tetragonal Br$_{4}$Rb$_{2}$S (I4/mmm) by HSE06 -> bulk modulus B$_{0}$ 9 GPa
orthorhombic CuF$_{2}$O$_{2}$PbSr (Cmcm) by SevenNet-0 (machine-learned potential) -> bulk modulus B$_{0}$ 82 GPa
TeSe2 (C2) by HSE06+D3(BJ) -> bulk modulus B$_{0}$ 29 GPa
Sn2GeSi (R-3m) by PET-OMat-S (machine-learned potential) -> bulk modulus B$_{0}$ 46 GPa
tetragonal CoTi$_{5}$Zn$_{4}$ (P4/mmm) by PBEsol -> bulk modulus B$_{0}$ 137 GPa
tetragonal IrRuSc$_{4}$ (I422), at p = 4 GPa by HSEsol -> bulk modulus B$_{0}$ 128 GPa
orthorhombic Mo$_{5}$NbTa$_{6}$ (Immm) by MACE-MPA-0 (machine-learned potential) -> bulk modulus B$_{0}$ 250 GPa
monoclinic N$_{5}$Nb$_{4}$Ti (C2/m) by PET-OMat-S (machine-learned potential) -> bulk modulus B$_{0}$ 273 GPa
rhombohedral KSbTe$_{2}$ (R3m) by PET-OMat-S (machine-learned potential) -> bulk modulus B$_{0}$ 25 GPa
monoclinic CdCu$_{2}$S$_{2}$Se$_{2}$Sn (C2) by PET-MAD-S 1.6 (machine-learned potential) -> bulk modulus B$_{0}$ 62 GPa
tetragonal NiOsPt$_{6}$ (P4/mmm) by PET-OMat-S (machine-learned potential) -> bulk modulus B$_{0}$ 246 GPa
trigonal Hg$_{2}$Mg$_{4}$SeTe$_{5}$ (P3m1) by PBEsol -> bulk modulus B$_{0}$ 39 GPa